With r2SCAN meta-GGA, we obtain for LiBaAs (space group P63/mmc) a volume of 27 Å^3/atom.
With GGA-PBE, we obtain for PtSi2B2P4 (space group P1) an E_f of -0.4 eV atom⁻¹.
With r2SCAN meta-GGA, we obtain for Nb3CN2 (space group P63/mcm) (metal: Mg, role: anode) an average voltage vs. Mg down to 0.05 V of 0.19 V, a Mg storage capacity down to 0.05 V of 148 mAh/g and a volume change on Mg uptake down to 0.05 V of 34 %.
Calculations on CsBi2O5F (space group I41md) with r2SCAN meta-GGA yield a volume of 18 Å^3/atom.
Calculations on ThCr2Si2-type BaCo2As2 with r2SCAN meta-GGA yield a density of 6.81 g/cm^3, a cohesive energy E_c of 4.08 eV atom⁻¹ and a DOS at E_F of 0.594 per eV per atom.
Calculations on AgFeCl6 (space group P2/m) with r2SCAN+U+rVV10 yield a net magnetic moment μ of 0.0 Bohr magnetons per atom.
Calculations on RbCoO2 (space group I-42d) with r2SCAN+rVV10 yield an energy advantage of parallel spin alignment over the best alternative arrangement of -302 meV per magnetic atom.
With GGA-PBE, we obtain for CaFe2P2 (space group I4/mmm) a density of 4.88 g/cm^3, an energy relative to competing phases of -101 meV per atom, a cohesive energy E_c of 4.60 eV atom⁻¹ and a DOS at E_F of 0.38 per eV per atom.
With r2SCAN+rVV10, we obtain for YGaI (space group P-3m1) a density of 5.53 g/cm^3, an energy relative to competing phases of -72 meV per atom, a cohesive energy E_c of 4.17 eV atom⁻¹ and a DOS at E_F of 0.21 per eV per atom.
Calculations on CoNiBe2 (space group Fm-3m) with r2SCAN meta-GGA yield a volume of 9 Å^3/atom.
Calculations on AuCd-type MoPt with r2SCAN+D4 yield an E_f of -0.4 eV atom⁻¹.
Calculations on MnAl2Te4 (space group P-42m) with r2SCAN+rVV10 yield a maximum atomic magnetic moment μ_max of 4.35 μB, a μ_0M of 0.00 T and an energy advantage of parallel spin alignment over the best alternative arrangement of -11 meV per magnetic atom.
With r2SCAN meta-GGA, we obtain for CaNi2Zn3 (space group P6/mmm) a net magnetic moment μ of 0.0 Bohr magnetons per atom.
With r2SCAN meta-GGA, we obtain for Rb6Mg7Pb5 (space group I4mm) an energy relative to competing phases of 25 meV per atom and a DOS at E_F of 0.58 per eV per atom.
With r2SCAN meta-GGA, we obtain for KBaFe4P4 (space group Cmmm) a density of 4.53 g/cm^3, an energy relative to competing phases of -8 meV per atom, a cohesive energy E_c of 4.17 eV atom⁻¹ and a DOS at E_F of 0.68 per eV per atom.
With r2SCAN+rVV10, we obtain for Sr2PbFeO6 (space group P21/c) a density of 6.82 g/cm^3, an energy relative to competing phases of 61 meV per atom and a cohesive energy E_c of 5.02 eV atom⁻¹.
Calculations on Ta4Os4Rh (space group P4/mmm) with GGA-PBE yield a density of 18.28 g/cm^3, an energy relative to competing phases of 67 meV per atom, a cohesive energy E_c of 8.23 eV atom⁻¹ and a DOS at E_F of 0.87 per eV per atom.
With r2SCAN+U, we obtain for K4Mn3F11 (space group Pm) a maximum atomic magnetic moment μ_max of 4.21 μB, a μ_0M of 0.16 T and an energy advantage of parallel spin alignment over the best alternative arrangement of -26 meV per magnetic atom.
Calculations on orthorhombic LaTiO3 with a study of an altermagnet's splitting in HSE06 (with r2SCAN+U's k-mesh correction) (remark: from a coarse k-mesh) yield an average altermagnetic splitting ⟨ΔE⟩ from HSE06 of 0.007 eV.
With r2SCAN+U, we obtain for Ba4Fe4O11 (space group Cmmm) (element: F) a mean binding energy of fluorine in the interstices of 3.03 eV atom⁻¹, a volumetric strain ΔV/V_0 due to filling with F of 0.0 %, an energy above competing phases after full F insertion of 44 meV per atom, an unsigned volume change on fluorine uptake, per atom taken up of 0.1 Å3 and a mean fluorine binding energy in the F-filled host of 3.03 eV.
Calculations on Cs2KYCl6 (space group Fm-3m) with r2SCAN+rVV10 yield a net magnetic moment μ of 0.0 Bohr magnetons per atom.
Calculations on KSi2N3 (space group Imm2) with HSE06 hybrid DFT yield a theoretical minimum direct energy gap of 4.42 eV.
With r2SCAN meta-GGA, we obtain for LiNd2BiO6 (space group P21/c) (remark: the crystal is unstable) a reaction energy for O2 evolution of 0.83 eV per molecule.
Calculations on Cs2NaGaP2 (space group Ibam) with r2SCAN+rVV10 yield a theoretical band gap of 1.7 eV.
With r2SCAN meta-GGA, we obtain for Mn5As4 (space group P63/mcm) a maximum atomic magnetic moment μ_max of 3.89 μB, a μ_0M of 0.30 T, a Fermi-level spin polarization magnitude of 75 % and an energy advantage of parallel spin alignment over the best alternative arrangement of -79 meV per magnetic atom.
Calculations on Cs3P7 (space group P41) with HSE06 hybrid DFT yield an E_f of -0.5 eV atom⁻¹.
With r2SCAN+rVV10, we obtain for TlTaN2Br6 (space group Cm) a density of 5.31 g/cm^3 and a cohesive energy E_c of 3.76 eV atom⁻¹.
Calculations on Sr2InTaO6 (space group R3) with r2SCAN meta-GGA yield a bulk modulus B of 123 GPa.
Calculations on TlInS2 (space group Cmc21) with r2SCANh yield a theoretical band gap of 2.8 eV. As measured, TlInS2 (C2/c) has a band gap of 2.2 eV (indirect).
With r2SCAN meta-GGA, we obtain for Y2Co9Ni8 (space group R-3m) a net magnetic moment μ of 1.0 Bohr magnetons per atom.
Calculations on K2SO4 (space group Pnma) with r2SCAN meta-GGA yield an E_f of -2.0 eV atom⁻¹. As measured, it has a formation enthalpy of -342.66 kcal/mol (II, 298 K).
With GGA-PBE, we obtain for Y2HfOs6 (space group R-3m) an E_f of -0.3 eV atom⁻¹.